DFT results

PBEsol run on Li2ZnGeS4 in Fmm2 finished: theoretical density = 2.998 g/cm³, mean NN distance = 2.281 Å; vs observed: Li2ZnGeS4 (α, orthorhombic): density = 2.922 g/cm³ (X-ray density)
r²SCAN run on BaP in #187 finished: theoretical density = 4.119 g/cm³, mean NN distance = 2.827 Å, cell length a = 5.082 Å, c lattice constant = 6.068 Å, mean first-shell distance at the P site = 2.337 Å
PBEsol run on Re3P in I-4 finished: theoretical density = 17.91 g/cm³, mean NN distance = 2.402 Å, cell length a = 9.578 Å, c lattice constant = 4.768 Å, mean first-shell distance at the Re site = 2.739 Å
r²SCAN run on BaMoBiO6 in #149 finished: theoretical density = 5.959 g/cm³, mean NN distance = 2.055 Å, cell length a = 5.591 Å, c lattice constant = 5.541 Å, average of the 6 shortest interatomic distances from the Bi site = 2.193 Å
r²SCAN run on CoIrAgCu in #25 finished: theoretical density = 12.71 g/cm³, mean NN distance = 2.577 Å, cell length a = 2.669 Å, unit-cell parameter b = 4.588 Å, c lattice constant = 4.508 Å, average of the 12 shortest interatomic distances from the Ir site = 2.698 Å
r²SCAN run on Ba2Ir3Pt in C2/c finished: theoretical density = 14.09 g/cm³, mean NN distance = 2.913 Å, cell length a = 9.650 Å, unit-cell parameter b = 5.656 Å, c lattice constant = 9.675 Å, cell angle beta (conventional cell) = 110.9 deg
PBEsol run on Cs2NiTe2 in #12 finished: theoretical density = 5.432 g/cm³, mean NN distance = 3.024 Å, cell length a = 11.79 Å, unit-cell parameter b = 8.184 Å, c lattice constant = 3.878 Å, cell angle beta (conventional cell) = 108.7 deg
PBEsol run on Pt3Co4Ni in #6 finished: theoretical density = 14.78 g/cm³, mean NN distance = 2.465 Å, cell length a = 5.216 Å, unit-cell parameter b = 2.627 Å, c lattice constant = 7.212 Å, cell angle beta (conventional cell) = 90.19 deg
r²SCAN run on Mg4RuAg3 in #123 finished: theoretical density = 6.319 g/cm³, mean NN distance = 2.791 Å, cell length a = 3.227 Å, c lattice constant = 13.17 Å, mean first-shell distance at the Mg site = 2.985 Å
r²SCAN run on CaNbS3 in #221 finished: theoretical density = 3.422 g/cm³, mean NN distance = 2.603 Å, cell length a = 4.809 Å, average of the 12 shortest interatomic distances from the Ca site = 3.400 Å
PBEsol run on Ti2Cu7 in #12 finished: theoretical density = 7.972 g/cm³, mean NN distance = 2.413 Å, cell length a = 4.589 Å, unit-cell parameter b = 8.159 Å, c lattice constant = 6.315 Å, cell angle beta (conventional cell) = 107.8 deg
PBEsol run on Y3Fe2Au in #123 (remark: doubtful: the cell's symmetry or starting geometry may have kept it from a lower structure) finished: theoretical density = 7.817 g/cm³, mean NN distance = 2.887 Å, cell length a = 3.517 Å, c lattice constant = 9.879 Å, average of the 8 shortest interatomic distances from the Fe site = 2.900 Å